According to r2SCAN+U, pseudobrookite-type FeTi2O5 has a largest atomic magnetic moment of 3.40 μ_B, a Js of 0.00 T and a ferromagnetic stabilization energy relative to the lowest competing magnetic order of -13 meV per magnetic atom.